Computed values

r2SCAN meta-GGA run on cubic TaPb2AlO6 (Fm-3m) finished: directional harmonic mean hole mass ⟨1/mh*⟩⁻¹ = 0.464 m₀
r2SCAN meta-GGA run on hexagonal titania (TiO2) (P6222) (remark: doubtful) finished: directional harmonic mean hole mass ⟨1/mh*⟩⁻¹ = 1.691 m₀ [measured: TiO2 (anatase, I41/amd): hole mass = 0.8 m_e (298 K)]
DFT (PBEsol) run on ordered W0.5Mo0.5Se1.5Te0.5, atomically thin sheet finished: directional harmonic mean hole mass ⟨1/mh*⟩⁻¹ = 0.580 m₀
DFT (PBEsol) run on monoclinic La2K2SiC3O12 (Pm), +2.25% biaxial strain in the (001) plane (remark: doubtful) finished: directional harmonic mean hole mass ⟨1/mh*⟩⁻¹ = 2.598 m₀
DFT (PBEsol) run on rhombohedral NbNaN2 (R-3m), +3% biaxial strain in the (0001) plane (remark: doubtful) finished: directional harmonic mean hole mass ⟨1/mh*⟩⁻¹ = 0.299 m₀
r2SCAN meta-GGA run on rhombohedral Cd2BVO6 (R3) (remark: doubtful) finished: directional harmonic mean hole mass ⟨1/mh*⟩⁻¹ = 2.595 m₀
DFT (PBEsol) run on orthorhombic VAgK2Te4 (Fddd) finished: directional harmonic mean hole mass ⟨1/mh*⟩⁻¹ = 0.754 m₀
r2SCAN+rVV10 run on tetragonal LuSH (P4/nmm) finished: directional harmonic mean hole mass ⟨1/mh*⟩⁻¹ = 0.723 m₀, Hill shear modulus = 67.07 GPa, Young's modulus E in the Hill approximation = 164.9 GPa, elastic modulus C11 = 195.8 GPa, elastic modulus C12 = 71.54 GPa
DFT (PBEsol) run on trigonal AlGa2N3 (P3m1), at 12 GPa finished: directional harmonic mean hole mass ⟨1/mh*⟩⁻¹ = 0.652 m₀
DFT (PBE) run on trigonal AlGa4ScN6 (P3m1) finished: directional harmonic mean hole mass ⟨1/mh*⟩⁻¹ = 0.671 m₀
DFT (PBEsol) run on zinc-blende TiC (F-43m) (remark: doubtful) finished: directional harmonic mean hole mass ⟨1/mh*⟩⁻¹ = 0.831 m₀
DFT (PBEsol) run on La3ScAl2O9 (Cmmm) (remark: doubtful) finished: directional harmonic mean hole mass ⟨1/mh*⟩⁻¹ = 0.972 m₀
DFT (PBE) run on orthorhombic ordered Na1.5Li0.5ZnS2 (Imm2) (remark: doubtful) finished: directional harmonic mean hole mass ⟨1/mh*⟩⁻¹ = 1.177 m₀
DFT (PBE) run on CsTlI2 (P-3m1) finished: directional harmonic mean hole mass ⟨1/mh*⟩⁻¹ = 1.308 m₀, Hill shear modulus = 4.41 GPa, Young's modulus E in the Hill approximation = 11.60 GPa, elastic modulus C11 = 14.00 GPa, elastic modulus C12 = 8.48 GPa
r2SCAN+rVV10 run on monoclinic ordered SnS0.25Se0.75 (Pm) finished: directional harmonic mean hole mass ⟨1/mh*⟩⁻¹ = 0.342 m₀
SCAN run on Ta2O5 (Cmmm), -0.8% biaxial strain in the (001) plane finished: directional harmonic mean hole mass ⟨1/mh*⟩⁻¹ = 2.102 m₀
GLLB-SC run on half-Heusler FeTaSb (F-43m), +1% biaxial strain in the (001) plane, other dimensions held finished: directional harmonic mean hole mass ⟨1/mh*⟩⁻¹ = 0.952 m₀
DFT-LDA run on orthorhombic H3AlO3 (P212121), +1% biaxial strain in the (001) plane (remark: doubtful) finished: directional harmonic mean hole mass ⟨1/mh*⟩⁻¹ = 4.867 m₀
DFT (PBEsol) run on ordered Hf0.5Zr0.5Se2, atomically thin sheet (remark: doubtful: the gap is so narrow that the bands may be inverted) finished: directional harmonic mean hole mass ⟨1/mh*⟩⁻¹ = 0.154 m₀
DFT-LDA run on ilmenite-type zinc metasilicate finished: directional harmonic mean hole mass ⟨1/mh*⟩⁻¹ = 2.093 m₀
vdW-DF-C09 run on Ga5P2As3 (I-4m2), +0.5% uniaxial strain along [100] finished: directional harmonic mean hole mass ⟨1/mh*⟩⁻¹ = 0.101 m₀
DFT-LDA run on rhombohedral ZrZnLa2O6 (R-3) finished: directional harmonic mean hole mass ⟨1/mh*⟩⁻¹ = 0.948 m₀
WC run on orthorhombic GeZnO2 (Pmc21) finished: directional harmonic mean hole mass ⟨1/mh*⟩⁻¹ = 0.952 m₀
r2SCAN meta-GGA run on orthorhombic YSc2N3 (Immm) finished: directional harmonic mean hole mass ⟨1/mh*⟩⁻¹ = 0.366 m₀
DFT-LDA run on Mo2STe3 (P3m1), -1% biaxial strain in the (0001) plane finished: directional harmonic mean hole mass ⟨1/mh*⟩⁻¹ = 1.290 m₀
DFT (PBEsol) run on monoclinic ordered In0.25Ga0.375Al0.375N (Cm) finished: directional harmonic mean hole mass ⟨1/mh*⟩⁻¹ = 0.520 m₀
GFN1-xTB (tight binding) run on tetragonal ordered Sn0.2Si0.8C (I-4m2) finished: directional harmonic mean hole mass ⟨1/mh*⟩⁻¹ = 0.791 m₀
DFT-LDA run on Ba3SrTa2O9 (P-3m1), +2% biaxial strain in the (11-20) plane (remark: doubtful) finished: directional harmonic mean hole mass ⟨1/mh*⟩⁻¹ = 1.719 m₀
DFT (PBE) run on rhombohedral ordered CdSi0.5Ge0.5O3 (R3) (remark: doubtful) finished: directional harmonic mean hole mass ⟨1/mh*⟩⁻¹ = 2.381 m₀
DFT (PBEsol) run on monoclinic AlGa5As6 (Cm), -0.8% uniaxial strain along [001] finished: directional harmonic mean hole mass ⟨1/mh*⟩⁻¹ = 0.088 m₀, ΔE vs. the undeformed cell = 0.516 meV/atom, σ (uniaxial, tension positive) = -0.876 GPa
r2SCAN meta-GGA run on zinc-blende ScN (F-43m) (remark: doubtful) finished: directional harmonic mean hole mass ⟨1/mh*⟩⁻¹ = 1.751 m₀
DFT (PBEsol) run on monoclinic Zn3MgHg2Se6 (Cm) finished: directional harmonic mean hole mass ⟨1/mh*⟩⁻¹ = 0.150 m₀, relative energy vs. the P1 ordering with 50% heteroatomic pairs = -0.307 meV/atom